Calculated properties

formula; system; theory; remark; result
non-crystalline Al2O3 with 7.2 surface OH groups per square nanometer; "reaction O-H* + Mo(MeCp)(CO)2(NO) → O-Mo(CO)2(NO)* + MeCpH (Mo(MeCp)(CO)2(NO) = dicarbonyl(methylcyclopentadienyl)(nitrosyl)molybdenum) at a full inhibitor layer of (dimethylamino)trimethylsilane (bound by SiMe3(NMe2) + H* → SiC3H9* + C2H7N; 2.7 per nm²), 1.11 nm² of surface per supercell"; rev-vdW-DF2//r²SCAN+rVV10; "not checked against measurements; one patch of a glass that a learned potential made; the slab has a lower form"; "reaction energy (from the separated reactants to the adsorbed products) 1.95 eV; reaction energy (from the separated reactants to the separated products) 1.27 eV"
acac loss from adsorbed AlH2(acac), giving AlH2* + acac*, on Mo(110); acac: acetylacetonate; rev-vdW-DF2; this method puts whole depositions too far uphill; reaction energy (each species adsorbed separately) 0.16 eV
hydrogenated amorphous silicon carbon nitride (SiCN:H) with 39 at.% H (model composition Si36N22C28H54); reaction Si-H + HBr → Si-Br + H2 of one molecule with one Si-H bond, single site chosen for low TS energy, bond length: 1.5 Å, attacked Si coordination: 1 H + 1 N + 2 C, leaving H coordination: 1 Si; r²SCAN on r²SCAN+rVV10 geometries; "the same calculation in r2SCAN+rVV10 missed its lab check on reaction energies; the glass is a bond-switching model"; reaction energy (from the free gas and the empty glass, with the by-product removed to the gas, negative if favourable) -0.85 eV
clean W(110) surface; "reaction [S]* + HfCp(NMe2)3 → NMe2* + [S]Hf(C5H5)(NMe2)2* (HfCp(NMe2)3 = (cyclopentadienyl)tris(dimethylamido)hafnium) at a full inhibitor layer of butanethiol (bound by BuSH → C4H9* + S* + ½ H2; 2.7 per nm²), 1.48 nm² of surface per supercell"; rev-vdW-DF2//r²SCAN+rVV10; not checked against measurements; "reaction energy (from the separated reactants to the adsorbed products) 0.69 eV; reaction energy (from the separated reactants to the separated products) 3.26 eV"
a-SiO2 (normal density, bond-switching model); reaction Si-O + HF → Si-F + H-O of one molecule with one Si-O bond, mean value for 3 representative bonds; r²SCAN on r²SCAN+rVV10 geometries; "the same calculation in r2SCAN+rVV10 missed its lab check on reaction energies; the glass is a bond-switching model"; reaction energy (from the free gas and the empty glass, negative if favourable) 0.19 eV
elementary step PF3* → PF2* + F* on Si-terminated MoSi2(10-11) (hexagonal phase); -; optB88-vdW//rev-vdW-DF2; "not checked against measurements; the surface itself rearranges"; reaction energy (each species adsorbed separately) -0.86 eV
OH(ads) → H(ads) + O(ads) on Ru(10-15) with 8.9 O atoms per nm² preadsorbed; slab area 1.35 × 10⁻¹⁴ cm² per cell; rev-vdW-DF2; "not checked against measurements; the layer rearranges into a higher form than its reference, and a lower one may exist; the search may have missed a lower arrangement of the layer"; reaction energy (each species adsorbed separately) 0.70 eV
reaction Al(CH3CH(CH2)CH3)2(Cp)* → Al(CH3CH(CH2)CH3)2* + (Cp)* on Al-terminated RuAl(100); -; rev-vdW-DF2; this method puts whole depositions too far uphill; reaction energy (each species adsorbed separately) 0.06 eV
elementary step CHCO* + * → CH* + CO* on Rh(211); -; rev-vdW-DF2; not checked against measurements; reaction energy (each species adsorbed separately) -0.80 eV
Ti(NH3)Br* → Ti(HBr)(NH2)* on N/Ti-terminated TiN(100); -; optB88-vdW//rev-vdW-DF2; this method puts whole depositions too far uphill; reaction energy (each species adsorbed separately) 1.46 eV
CCHCHO(ads) → CHCHC(ads) + O(ads) on the Ir(111) surface; -; RPBE//rev-vdW-DF2; not checked against measurements; reaction energy (each species adsorbed separately) 0.44 eV
the reaction NH3* + F* → NH2* + HF* on Co/Si-terminated CoSi(100); -; optB88-vdW//rev-vdW-DF2; not checked against measurements; reaction energy (each species adsorbed separately) 1.20 eV
amorphous InGaZnO4 network; reaction Ga-O + H2 → Ga-H + H-O of one molecule with one Ga-O bond, at one 1.89 Å bond of the attacked GaO5 unit, selected for low transition-state energy, the leaving O bound to 2 Ga and 1 Zn at 96° and 149° from the bond; PBE0-D3(BJ) on r²SCAN+rVV10 geometries; "the same calculation in r2SCAN+rVV10 missed its lab check on reaction energies; a learned potential made the glass; other bonds change too; the search is unsure in glasses with a metal; reducing the cations instead may be far more favourable; the attacked bond doesn't fully break"; reaction energy (from the free gas and the empty glass, negative if favourable) -0.18 eV
reaction AlH2(iPr-amd)* → AlH(iPr-amd)* + H* on Cu(111); iPr-amd: N,N'-diisopropylacetamidinate; optB88-vdW//rev-vdW-DF2; this method puts whole depositions too far uphill; reaction energy (each species adsorbed separately) -0.32 eV
fluorosilicate glass (SiOF) with 7 atomic percent fluorine (model composition Si36F8O68); reaction Si-F + NH3 → Si-NH2 + HF of one molecule with one Si-F bond, at one 1.58 Å bond picked for a low transition state, with the attacked Si bonded to F at 1.58, O at 1.60, O at 1.61 and O at 1.62 Å, and the leaving F to Si at 1.58 Å, the 1st of 2 such; PBE0-D3(BJ) on r²SCAN+rVV10 geometries; "the same calculation in r2SCAN+rVV10 missed its lab check on reaction energies; the glass is a bond-switching model"; reaction energy (from the free gas and the empty glass, with the by-product removed to the gas, negative if favourable) 0.60 eV
elementary reaction Al(N(CH3)2)3(ad) → Al(N(CH3)2)2(ad) + N(CH3)2(ad) on CoAl(110) (Al/Co-terminated); -; rev-vdW-DF2; this method puts whole depositions too far uphill; reaction energy (each species adsorbed separately) -0.09 eV
Co(CH2CHCH2)(CO)(a) → Co(CO)(a) + CH2CHCH2(a), CoSi2(110), Co/Si termination; -; RPBE//rev-vdW-DF2; this method puts whole depositions too far uphill; reaction energy (each species adsorbed separately) -1.29 eV
β-Si3N4(0001) surface with 6.0 NH2/nm² and 6.0 NH/nm²; "reaction N-SiH2Cl* + NH2 → N-SiHCl* + NH3 (hydrogen abstraction by a radical; following N-H* + SiH2Cl2 → N-SiH2Cl* + HCl; the grafted Si is bonded to one NH of the surface), simulation box cross-sectional area: 1.50 nm2"; HSE06-D3(BJ)//r²SCAN+rVV10; not checked against measurements; "reaction energy (from the separated reactants to the separated products) -0.90 eV; reaction energy (from the separated reactants to the adsorbed products, before desorption) -1.12 eV; desorption energy of the gaseous product 0.23 eV"
silicon (100)-(2×1) with a single hydrogen on each dimer atom; "etch step Cl(g) → Cl (on its neighbour Si), with none of the surface's bonds parted (the first reaction of Cl• near the Si-Si back bond of (*Si)2SiCl2; once the site has reacted with 1 HCl), periodic surface cell, 1.18 nm² in area"; HSE06-D3(BJ)//r²SCAN+rVV10; "not checked against measurements; a structure isn't fully relaxed; its electronic state is in doubt; without the halogen atom's spin-orbit coupling"; reaction energy (from the separated reactants to the product) -1.39 eV
non-crystalline HfO2 with 6.7 surface OH groups per square nanometer; "reaction [C4H10O3P]H* + HfI4 → [C4H10O3P]HfI3* + HI at a full inhibitor layer of butylphosphonic acid (bound by BuPO3H2 + OH* → PC4H10O3* + H2O; 3.3 per nm²), 1.19 nm² of surface per supercell"; r²SCAN+rVV10; "not checked against measurements; one patch of a glass that a learned potential made"; "reaction energy (from the separated reactants to the adsorbed products) -0.81 eV; reaction energy (from the separated reactants to the separated products) -0.33 eV"
the reaction SiBr2I2* → SiBrI2* + Br* on Si-terminated C49-TiSi2(021) (axes a < c < b); -; RPBE//rev-vdW-DF2; "not checked against measurements; the surface itself rearranges; an adsorbate has partly split"; reaction energy (each species adsorbed separately) -0.71 eV
cleavage of hydrogen from surface-bound CH3O, with HCHO and H both staying adsorbed, on NbSi2(10-12) terminated by silicon; -; rev-vdW-DF2; "not checked against measurements; the surface itself rearranges"; reaction energy (each species adsorbed separately) 0.26 eV
reaction chain-C6* → 2 CCC* on Ni-terminated δ-Ni2Si(100) (axes b < a < c); chain-C6: a chain of bare carbon atoms; rev-vdW-DF2; not checked against measurements; reaction energy (each species adsorbed separately) 1.25 eV
organosilicate glass (SiCOH) with CH3/Si = 1/3 (Si30C10O55H30 model); reaction Si-O + NH3 → Si-NH2 + H-O of one molecule with one Si-O bond, for one representative 1.6 Å Si–O bond, attacked Si coordinated by 4 O, leaving O by 2 Si, Si–O–Si angle 153°; rev-vdW-DF2 on r²SCAN+rVV10 geometries; "the same calculation in r2SCAN+rVV10 missed its lab check on reaction energies; the glass is a bond-switching model"; reaction energy (from the free gas and the empty glass, negative if favourable) 1.16 eV